Crystal, Symmetry, Theory, Result
calcium magnesium iron oxide CaMg30FeO32, "P4/mmm, tetragonal", r2SCAN+U, 11 component of the elastic stiffness tensor in Voigt notation 302 GPa; 12 component of the elastic stiffness tensor in Voigt notation 92.4 GPa; 13 component of the elastic stiffness tensor in Voigt notation 95.6 GPa; 33 component of the elastic stiffness tensor in Voigt notation 309 GPa; 44 component of the elastic stiffness tensor in Voigt notation 148 GPa; 66 component of the elastic stiffness tensor in Voigt notation 144 GPa
Ta3NbMo8, Immm, r2SCAN, 11 component of the elastic stiffness tensor in Voigt notation 391 GPa; 12 component of the elastic stiffness tensor in Voigt notation 207 GPa; 13 component of the elastic stiffness tensor in Voigt notation 156 GPa; 22 component of the elastic stiffness tensor in Voigt notation 394 GPa; 23 component of the elastic stiffness tensor in Voigt notation 156 GPa; 33 component of the elastic stiffness tensor in Voigt notation 427 GPa
chromium vanadium molybdenum oxide CrV2MoO6, "R3, rhombohedral", r2SCAN+U, 11 component of the elastic stiffness tensor in Voigt notation 327 GPa; 12 component of the elastic stiffness tensor in Voigt notation 152 GPa; 13 component of the elastic stiffness tensor in Voigt notation 171 GPa; 33 component of the elastic stiffness tensor in Voigt notation 325 GPa; 44 component of the elastic stiffness tensor in Voigt notation 97.5 GPa; 14 component of the elastic stiffness tensor in Voigt notation -16.3 GPa
SnNbSe2, P63/mmc, r2SCAN, 11 component of the elastic stiffness tensor in Voigt notation 127 GPa; 12 component of the elastic stiffness tensor in Voigt notation 39.8 GPa; 13 component of the elastic stiffness tensor in Voigt notation 22.2 GPa; 33 component of the elastic stiffness tensor in Voigt notation 171 GPa; 44 component of the elastic stiffness tensor in Voigt notation 10.5 GPa